First-principles data

Formula; Symmetry; Method; Result
FrK3I4; P2/c; r²SCAN+rVV10; calculated E_g 4.33 eV
Ag6Zn5Al; Cmmm; r²SCAN; "average QTAIM atomic volume of Ag 18.5 Å³; average QTAIM atomic volume of Zn 13.1 Å³; average QTAIM atomic volume of Al 10.4 Å³"